- Mn at the fcc Rh Σ5 (210)[001] symmetric tilt GB, on a Rh site at a distance of 1.1 Å from the grain boundary plane, 1 solute atom per 0.81 nm² of boundary: r²SCAN (remark: this method missed its lab check) E_seg relative to a substitutional site in bulk Rh (negative if bound) -0.07 eV